DFT results

Q: What does r2SCAN molecular dynamics give for the recoil ejection of TiCl from the surface of (100) surface of TiN, initially bare, with 2.8 chlorine atoms added per square nanometer (0.71 nm² cell, 0 K, one simulation of a 8.573 eV kick along the outward normal to the whole TiCl unit, which is anchored by 5 Ti-N bonds and whose Ti sits 2.31 Å below the top atom)?
A: The maximum pull-back force F_max(TiCl) is 4.32 eV/Å, the height gain of the TiCl at peak restoring force is 0.930 Å, the polar emission angle of TiCl on clearing the surface is 8 °, the parallel kinetic energy E∥ of TiCl on clearing the surface is 0.01 eV, the internal kinetic energy of TiCl at the moment of escape is 0.01 eV and the kinetic energy of the substrate when the TiCl group clears the surface is 0.58 eV.

Task: estimate the RPBE//rev-vdW-DF2 result for the reaction CH2C(O)CCHCHC* + O* → CHC(O)CCHCHC* + OH* on Pt(111) (remark: not checked against measurements).
Answer: reaction energy with each species adsorbed separately -0.20 eV

Task: estimate the r2SCAN meta-GGA result for tetragonal Al3V in #139 (D0₂₂, ideal tension in [110], relaxed transverse and shear stresses).
Answer: separation of the vanadium–aluminum neighbours most extended by the load at 12.5% applied tensile strain 2.977 Å, separation of the vanadium–aluminum neighbours most extended by the load at 15% applied tensile strain 3.043 Å, separation of the vanadium–aluminum neighbours most extended by the load at 17.5% applied tensile strain 3.109 Å, separation of the vanadium–aluminum neighbours most extended by the load at 20% applied tensile strain 3.175 Å and separation of the vanadium–aluminum neighbours most extended by the load at 22.5% applied tensile strain 3.241 Å

Task: estimate the r2SCAN with half a core hole result for an O atom (neighbours Ga at 1.90 Å (which has 4 O), In at 2.28 Å (5 O), In at 2.34 Å (6 O), In at 2.35 Å (5 O); 2.48 Å from the defect) at an O vacancy (charge 0; the missing O was bonded to 4 In; nearest metals In at 1.7 Å, In at 2.1 Å, In at 2.1 Å, In at 2.3 Å and Ga at 3.3 Å) in amorphous 3:2:1 indium-gallium-zinc oxide (spectrum broadened by 1 eV, photon energies calibrated using the experimental ZnO peak) (remark: not checked against measurements; a learned potential made the glass).
Answer: cross section at the 1st of 2 maxima in the O K-edge NEXAFS spectrum 0.89 Mb and O K-edge XAS intensity at the top of peak 2 of 2 (as a cross section) 1.25 Mb

Task: estimate the r2SCAN+rVV10//rev-vdW-DF2 result for atomic nitrogen on Ru(0001) with a preadsorbed 1,3-CHD coverage of 1.9 nm⁻² (1.59 nm² cell, chd: 1,3-cyclohexadiene) (remark: the same calculation in rev-vdW-DF2 missed its lab check on clean surfaces; the clean surface's cell may differ in width).
Answer: change in adsorption energy relative to the clean surface (positive = weaker binding) 0.19 eV

Q: What does HSE06 ΔSCF on r2SCAN+rVV10 geometries give for a surface Ti atom (bonded to 5 O, and to O of the adsorbate; 1.7 Å below the adsorbate-free surface's top heavy atom) beside intact adsorbed MoO2Cl2 on hydroxylated anatase TiO2(001) surface (4.7 terminal OH/nm²) (θ = 0.78 nm⁻²) (remark: its lab check passed, but had no case like this; the real surface's full reconstruction is left out; less sure for a transition metal in a compound)?
A: The titanium 2p3/2 core-electron binding energy shift (ΔCEBE) from the same level in the substrate is 0.16 eV.

Q: What does LAK on r2SCAN geometries give for an O atom (bonded to 3 Ga at 1.83 to 1.98 Å) in non-crystalline Ga2O3 (pristine structure from quench run 6) (remark: such values missed their lab check; a learned potential made the glass)?
A: The ¹⁷O quadrupole coupling C_Q (eQV_zz/h) is 5.47 MHz.

Q: What does r2SCAN+rVV10 give for Sr/Mo-codoped HfO2 in the antipolar Pbca phase, 6.25 cation% Sr and 6.25 cation% Mo (cell and ions relaxed to zero stress, single Hf28Sr2Mo2O64 SQS cell)?
A: The average Bader charge per Sr atom is 1.59 e, the average Bader charge per Hf atom is 2.73 e, the average Bader charge per Mo atom is 2.85 e and the average Bader charge per O atom is -1.33 e.